DFT results

pristine Cu(111), reaction HfCpCl3 → HfCl3* + C5H5* (HfCpCl3 = trichloro(cyclopentadienyl)hafnium) at a full inhibitor layer of aniline (bound by aniline → C6H6N* + ½ H2; 5.4 per nm²), less one molecule per cell,, supercell area 1.48 nm², p_gas = 10 Pa by transition-state theory on rev-vdW-DF2//r²SCAN+rVV10 (remark: not checked against measurements; the top may be a constrained point on the way into the layer; with estimated vibrations) -> log10 of the rate constant of the reaction from the adsorbed state in s⁻¹ (250 °C) -12.7
pristine Mo(110), reaction Mo(PhEt)2 → Mo(PhEt)* + PhEt* (Mo(PhEt)2 = bis(ethylbenzene)molybdenum) at a full inhibitor layer of acetylacetone (enol) (bound by Hacac → C5H7O2* + ½ H2; 3.3 per nm²), less one molecule per cell,, supercell area 1.54 nm², p_gas = 10 Pa by transition-state theory on rev-vdW-DF2//r²SCAN+rVV10 (remark: not checked against measurements; from a constrained structure, not a true saddle; the top may be a constrained point on the way into the layer; with estimated vibrations) -> log10 of the rate constant of the reaction from the adsorbed state in s⁻¹ (250 °C) -16.2
amorphous HfO₂ with 6.7 OH per 100 Å² of surface, reaction [I]* + HfCp(NMe2)3 → NMe2* + [I]Hf(C5H5)(NMe2)2 (HfCp(NMe2)3 = (cyclopentadienyl)tris(dimethylamido)hafnium) at a full inhibitor layer of iodoethane (bound by EtI → C2H5* + I*; 1.7 per nm²), supercell area 1.19 nm², p_gas = 10 Pa by transition-state theory on rev-vdW-DF2//r²SCAN+rVV10 (remark: not checked against measurements; from a constrained structure, not a true saddle; one patch of a glass that a learned potential made; with estimated vibrations) -> log10 of the rate constant of the reaction from the adsorbed state in s⁻¹ (250 °C) -4.1
amorphous SiO₂ with 4.1 OH per 100 Å² of surface, reaction O-H* + Hf(NMe2)4 → O-Hf(NMe2)3* + HNMe2 (Hf(NMe2)4 = tetrakis(dimethylamido)hafnium) at a full inhibitor layer of CF3COOH (bound by CF3COOH + OH* → C2O2F3* + H2O; 3.4 per nm²), supercell area 1.45 nm², p_gas = 10 Pa by transition-state theory on HSE06-D3(BJ)//r²SCAN+rVV10 (remark: not checked against measurements; from a constrained structure, not a true saddle; one patch of a glass that a learned potential made; the slab has a lower form; with estimated vibrations) -> log10 of the rate constant of the reaction from the adsorbed state in s⁻¹ (250 °C) 4.2